Compound, Symmetry, Case, Theory, Remark, Ionization potential [eV]
In2Te3, C2/m, "sheet, 1 layer", HSE06+D3, -, 5.28
ScInCrF6, C2, "(100) surface, 5.8 Å film", PBEsol+U, -, 5.39
BiIn2SbTe6, "Pm, no. 6", "atomically thin sheet, 1 layer", rVV10, doubtful, 5.19
ordered Mg0.25Zn0.75Te, "P3m1, no. 156", "(11-20)-oriented surface, 6.5 Å film", HSE06, -, 6.06
LiBaInCl6, "P312, no. 149", "(11-20)-oriented surface, 13.1 Å film", r2SCAN+SOC, -, 7.53
NaLi2AgI4, "I-42m, no. 121", "(100)-oriented surface, 16.5 Å film", HSE06, -, 6.72
GeO2, Pnma, "(001) surface, 12.2 Å film", EV93, -, 6.69
Sn2PtSe6, "P-31m, no. 162", "atomically thin sheet, 4 layers", LDA, -, 6.02
SbSeCl, "C2/m, no. 12", "atomically thin sheet, 4 layers", PBEsol+D3(BJ), -, 5.95
InGaTe3, C2, "(100) surface, 6.4 Å film", PBEsol, -, 5.23
Na2PtS2, Immm, "(010) surface, 13.2 Å film", r2SCAN+D3(BJ)-ATM, -, 4.93
MgHg4STe4, "I-4m2, no. 119", "(100)-oriented surface, 9.1 Å film", PBEsol+D3, -, 5.19
BaY2NiO5, "Immm, no. 71", "(100)-oriented surface, 5.6 Å film", HSE06, not the ground state, 4.75
K2PuCl6, C2/m, "(110) surface, 5.9 Å film", PBEsol, -, 5.95
HfO2, P42/nmc, "(101) surface, 14.6 Å film", HSE06, -, 7.74
CdHgSeTe, "R3m, no. 160", "(11-20)-oriented surface, 6.7 Å film", LDA, -, 5.46